Calculated properties

Within r²SCAN+rVV10, triclinic Ag5SbPON [P1, no. 1] is found to have a volumetric mass density of 7.89 g/cm³ and a decomposition energy (negative if stable) of 42 meV/atom.
Within r²SCAN+rVV10, triclinic BiGaO2 [P-1, no. 2] is found to have a volumetric mass density of 7.74 g/cm³, a decomposition energy (negative if stable) of 83 meV/atom, an atomization energy per atom of 4.37 eV atom⁻¹ and a total density of states (TDOS) at E_F of 0.00 per eV per atom.
cotunnite hafnium oxide [Pnma, no. 62] was studied in r²SCAN+rVV10, where its volumetric mass density equals 11.87 g/cm³ and its atomization energy per atom equals 7.90 eV atom⁻¹. Experiment gives HfO2 (phase not stated) a density of 10.2 g/cm³ and a cohesive energy of 7.98 eV per atom (atomization enthalpy at 298 K, from measured heats, thermochemical cycle).
Within r2SCAN, tetragonal V5Ru2Pt3 [P4/mmm, no. 123] is found to have a volumetric mass density of 11.83 g/cm³, a decomposition energy (negative if stable) of 288 meV/atom, an atomization energy per atom of 5.55 eV atom⁻¹ and a total density of states (TDOS) at E_F of 0.66 per eV per atom.
trirutile nickel antimonate was studied in r²SCAN+U, where its volumetric mass density equals 6.58 g/cm³ and its decomposition energy (negative if stable) equals -163 meV/atom.
Within r2SCAN, orthorhombic AuAl [Pnma, no. 62] (spin-unpolarized) is found to have a volumetric mass density of 10.77 g/cm³, an atomization energy per atom of 3.91 eV atom⁻¹ and a total density of states (TDOS) at E_F of 0.233 per eV per atom. In experiments on AuAl (monoclinic B31, P21/m), the density is 10.7 g/cm³.
Within r²SCAN+U, monoclinic CuNi2O4 [C2/c, no. 15] is found to have a volumetric mass density of 5.76 g/cm³ and a decomposition energy (negative if stable) of 52 meV/atom.
Within r2SCAN, cubic double perovskite Ba2BiSbO6 is found to have a volumetric mass density of 7.38 g/cm³, a decomposition energy (negative if stable) of 7 meV/atom and an atomization energy per atom of 4.82 eV atom⁻¹.
triclinic LaCo2AlO5 [P1, no. 1] was studied in r²SCAN+U, where its volumetric mass density equals 6.30 g/cm³ and its decomposition energy (negative if stable) equals 62 meV/atom.
monoclinic Al2WO5 [C2, no. 5] was studied in r2SCAN, where its volumetric mass density equals 6.95 g/cm³, its decomposition energy (negative if stable) equals 66 meV/atom, its atomization energy per atom equals 6.47 eV atom⁻¹ and its total density of states (TDOS) at E_F equals 0.05 per eV per atom.
Within r²SCAN+U, orthorhombic Cu2FeF6 [Cmcm, no. 63] is found to have a volumetric mass density of 3.66 g/cm³ and a decomposition energy (negative if stable) of 136 meV/atom.
Within r²SCAN+rVV10, monoclinic Au2RuTe3 [Pm, no. 6] is found to have a volumetric mass density of 10.74 g/cm³, a decomposition energy (negative if stable) of 58 meV/atom, an atomization energy per atom of 3.81 eV atom⁻¹ and a total density of states (TDOS) at E_F of 0.24 per eV per atom.
Within r2SCAN, monoclinic Au2IrO3 [Pm, no. 6] is found to have a volumetric mass density of 12.20 g/cm³, a decomposition energy (negative if stable) of 72 meV/atom, an atomization energy per atom of 4.19 eV atom⁻¹ and a total density of states (TDOS) at E_F of 0.33 per eV per atom.
rhombohedral Ti2Al4C5 [R-3m, no. 166] was studied in r2SCAN, where its volumetric mass density equals 3.64 g/cm³, its decomposition energy (negative if stable) equals 74 meV/atom, its atomization energy per atom equals 6.04 eV atom⁻¹ and its total density of states (TDOS) at E_F equals 0.18 per eV per atom.
LiAg2VO4 [Pmn21] was studied in r2SCAN, where its volumetric mass density equals 5.30 g/cm³ and its decomposition energy (negative if stable) equals 24 meV/atom.
monoclinic Cu2Sn2O5 [Pc, no. 7] was studied in r²SCAN+rVV10, where its volumetric mass density equals 6.82 g/cm³, its decomposition energy (negative if stable) equals 65 meV/atom, its atomization energy per atom equals 4.69 eV atom⁻¹ and its total density of states (TDOS) at E_F equals 0.04 per eV per atom.
Within r2SCAN, 6H-BaOsO3 [P63/mmc, no. 194] is found to have a volumetric mass density of 9.28 g/cm³, a decomposition energy (negative if stable) of 61 meV/atom, an atomization energy per atom of 5.67 eV atom⁻¹ and a total density of states (TDOS) at E_F of 0.35 per eV per atom.
triclinic IrI2Br2 [P-1, no. 2] was studied in r²SCAN+rVV10, where its volumetric mass density equals 6.28 g/cm³, its decomposition energy (negative if stable) equals 13 meV/atom and its atomization energy per atom equals 2.94 eV atom⁻¹.
trigonal BiInNbTe5 [P3, no. 143] was studied in r²SCAN+rVV10, where its volumetric mass density equals 6.57 g/cm³, its decomposition energy (negative if stable) equals 44 meV/atom, its atomization energy per atom equals 3.44 eV atom⁻¹ and its total density of states (TDOS) at E_F equals 0.20 per eV per atom.
tetragonal ScAl4Bi4 [P4/mmm, no. 123] was studied in r²SCAN+rVV10, where its volumetric mass density equals 7.22 g/cm³, its decomposition energy (negative if stable) equals 273 meV/atom, its atomization energy per atom equals 3.21 eV atom⁻¹ and its total density of states (TDOS) at E_F equals 0.43 per eV per atom.
LaO(O2) [Cmcm] was studied in r2SCAN, where its volumetric mass density equals 5.76 g/cm³, its decomposition energy (negative if stable) equals 59 meV/atom and its atomization energy per atom equals 5.42 eV atom⁻¹.
CuGaSe2 [P-4m2] was studied in r2SCAN, where its volumetric mass density equals 5.55 g/cm³, its decomposition energy (negative if stable) equals 11 meV/atom and its atomization energy per atom equals 3.51 eV atom⁻¹. Experimentally, CuGaSe2 (I-42d) has a cohesive energy of 3.456 eV per atom (mass spectrometry). Experimentally, CuGaSe2 (chalcopyrite, I-42d) has a density of 5.56 g/cm³.
monoclinic Zr6AlGe [P21/m, no. 11] was studied in r2SCAN, where its volumetric mass density equals 6.30 g/cm³, its decomposition energy (negative if stable) equals 117 meV/atom, its atomization energy per atom equals 5.54 eV atom⁻¹ and its total density of states (TDOS) at E_F equals 0.88 per eV per atom.
rhombohedral cobalt metastannate [R3c, no. 161] was studied in r²SCAN+U, where its volumetric mass density equals 6.64 g/cm³ and its decomposition energy (negative if stable) equals 11 meV/atom.
monoclinic GaP3N6 [P21/c, no. 14] was studied in r²SCAN+rVV10, where its volumetric mass density equals 3.59 g/cm³, its decomposition energy (negative if stable) equals -76 meV/atom and its atomization energy per atom equals 4.83 eV atom⁻¹.
Within r²SCAN+rVV10, monoclinic ZnSn2Sb2 [C2, no. 5] is found to have a volumetric mass density of 5.70 g/cm³, a decomposition energy (negative if stable) of 5 meV/atom, an atomization energy per atom of 2.90 eV atom⁻¹ and a total density of states (TDOS) at E_F of 0.01 per eV per atom.
Within r²SCAN+rVV10, triclinic Mn2GeSe5 [P-1, no. 2] is found to have a volumetric mass density of 5.22 g/cm³, a decomposition energy (negative if stable) of 36 meV/atom and an atomization energy per atom of 3.63 eV atom⁻¹.
orthorhombic Sc(AsF6)F2 [P212121, no. 19] was studied in r²SCAN+rVV10, where its volumetric mass density equals 3.24 g/cm³, its decomposition energy (negative if stable) equals -3 meV/atom and its atomization energy per atom equals 4.50 eV atom⁻¹.
Within r²SCAN+D4, Nb2O3I4 [C2/c] is found to have a volumetric mass density of 4.85 g/cm³ and a decomposition energy (negative if stable) of 26 meV/atom.
TeS2 [P21/c] (no spin) was studied in r²SCAN+rVV10, where its volumetric mass density equals 4.07 g/cm³ and its atomization energy per atom equals 2.83 eV atom⁻¹.
double perovskite La2MnTiO6 was studied in r²SCAN+U, where its volumetric mass density equals 6.19 g/cm³ and its decomposition energy (negative if stable) equals -24 meV/atom.
monoclinic MnScO3 [Cm, no. 8] was studied in r2SCAN, where its volumetric mass density equals 4.42 g/cm³ and its atomization energy per atom equals 6.11 eV atom⁻¹. Experiment gives MnScO3 (P63cm) a density of 4350 kg/m³.